DFT results

formula & symmetry & functional & result \\
\hline
triclinic BaMgCo2F8 & P-1, #2 & HSE06 & calculated band gap 4.86 eV \\
monoclinic ordered Li2Zr0.5Ti0.5O3 & C2, #5 & r²SCAN & calculated band gap 3.85 eV \\
ZrRhAg2 & I4/mmm & r²SCAN & elastic constant (C11) 221 GPa; elastic constant (C12) 173 GPa; elastic constant (C13) 103 GPa; elastic constant (C33) 200 GPa; elastic constant (C44) 71.4 GPa; elastic constant (C66) 81.8 GPa \\
monoclinic Ba3PtO6 & C2/m, #12 & r²SCAN & states at the Fermi level per eV per atom of its element (Ba 5d) 0.097; states at the Fermi level per eV per atom of its element (Pt 5d) 1.49; states at the Fermi level per eV per atom of its element (O 2p) 0.39 \\